The reaction [CHO2]* + MoCl5 → Cl* + [CHO2]MoCl4 at a full inhibitor layer of HCOOH (bound by HCOOH + OH* → CHO2* + H2O; 4.1 per nm²) on amorphous SiO2 with 4.1 OH per 100 Å² of surface (1.45 nm² cell) was studied in r2SCAN+rVV10 (remark: an unconfirmed saddle; one patch of a glass that a learned potential made; the slab has a lower form), where its Mo–O distance between the reacting atoms in the transition state equals 2.71 Å, its Cl–Si distance between the reacting atoms in the transition state equals 2.24 Å, its Mo–Cl distance between the reacting atoms in the transition state equals 3.00 Å and its O–Si distance between the reacting atoms in the transition state equals 1.82 Å.

The reaction [C5HF6O2]* + MoCl5 → Cl* + [C5HF6O2]MoCl4 at a full inhibitor layer of hexafluoroacetylacetone (enol) (bound by Hhfac + NH2* → C5HO2F6* + NH3; 1.7 per nm²), less one molecule per cell, on amorphous Si3N4 with 4.3 NH2 and 4.3 NH per nm² (1.16 nm² cell) was studied in r2SCAN+rVV10 (remark: one patch of a glass that a learned potential made; other bonds change too; the slab has a lower form), where its Mo–O distance between the reacting atoms in the transition state equals 4.62 Å, its Cl–Si distance between the reacting atoms in the transition state equals 2.19 Å, its Mo–Cl distance between the reacting atoms in the transition state equals 2.70 Å and its O–Si distance between the reacting atoms in the transition state equals 2.37 Å.